According to DFT-HSE06, a Si dangling bond (two Si and one O back bonds) near the interface of La-doped HfO2/SiO2/Si(001) (bottom interface Si(001)/SiO2, no. 4, 0.4 Å on the Si side) (remark: one site in one model; this method failed its lab check) has a +1/0 CTL with respect to the VBM of Si of 0.26 eV, a trap depth below the Si conduction band, +1/0 transition of 0.87 eV, an ε(+1/0) − E_VBM, a-HfO2 of 3.01 eV, an EC − Et (+1/0, a-HfO2) of 2.55 eV, an ε(+1/0) − E_VBM, a-SiO2 of 3.95 eV and an EC − Et (+1/0, a-SiO2) of 3.52 eV. At the HISS level, a regular Si-Si bond with added 2 F near the interface of SiO2 on Si(001) (model 2) (1.9 angstroms inside the silicon from interface 1) (remark: one site in one model; a metastable level in HSE06; the defect moves or rebonds away from this site; the same calculation in HSE06 missed its lab check) shows a +2/+1 CTL with respect to the VBM of Si of 1.01 eV. According to TASK, interstitial H near the interface of Si4O5N2 on Si(001) (0.5 Å into the amorphous Si4O5N2 from interface 1, bonded to 1 Si at charge +1, bonded to 1 Si at charge -1) (remark: one site in one model; a metastable level in HSE06; includes a wider rearrangement of the stack; a lower state of another sort isn't counted; the H stays a proton, with its electrons on the stack's own atoms; not converged with the cell's size; the same calculation in HSE06 missed its lab check) has a +1/0 CTL with respect to the VBM of Si of 0.82 eV. According to TASK, missing O atom near the interface of a HfO2 film on Si(001) (Si(001)/a-HfO2, lower interface (#2), 6.6 Å into the HfO2, bonded to 3 Hf) (remark: one site in one model; one charge is only metastable; a lower structure may be missing; the same calculation in HSE06 missed its lab check) has a +2/+1 CTL with respect to the VBM of Si of 1.32 eV and a +2/0 CTL with respect to the VBM of Si of 1.16 eV. According to TASK, interstitial H near the interface of Si3N4 on Si(001) (8.5 Å into the Si from interface 1, bonded to 2 Si at charge +1, bonded to 1 Si at charge -1) (remark: one site in one model; a metastable level in HSE06; the same calculation in HSE06 missed its lab check) has a +1/0 CTL with respect to the VBM of Si of 0.73 eV and a 0/-1 CTL with respect to the VBM of Si of 0.63 eV. According to DFT-HSE06, a vacant O site near the interface of the Hf0.5Zr0.5O2/SiO2 stack on the (001) face of Si (4.7 Å into the amorphous Hf0.5Zr0.5O2 from interface 3, the second interface of SiO2 with Hf0.5Zr0.5O2, at a site bonded to 2 Hf + 1 Zr) (remark: one site in one model; the glass itself may hold the carrier; includes a wider rearrangement of the stack; not converged with the cell's size; a lower structure may be missing; this method missed its lab check) has a +2/0 CTL with respect to the VBM of Si of 1.01 eV, a trap depth below the Si conduction band, +2/0 transition of 0.11 eV, an ε(+2/0) − E_VBM, a-Hf0.5Zr0.5O2 of 4.23 eV, an EC − Et (+2/0, a-Hf0.5Zr0.5O2) of 1.08 eV, an ε(+2/0) − E_VBM, a-SiO2 of 4.87 eV and an EC − Et (+2/0, a-SiO2) of 2.60 eV.